{"compound": "otherwise H-saturated Si(001)(2×1)", "system": "reaction Si2H6(g) → SiH3* + SiH3* (dissociative adsorption) at neighbouring atoms of two dimers in one row (bare Si and bare Si), 2.36 nm² cell", "method": "r²SCAN+rVV10", "Si-Si distance at the transition state (a bond that the reaction forms, shorter of two) [Å]": 2.89, "Si-Si distance at the transition state (a bond that the reaction forms, longer of two) [Å]": 3.04, "Si-Si distance at the transition state (a bond that the reaction breaks) [Å]": 2.38, "lower bound on the transition state's imaginary frequency [cm-1]": 246}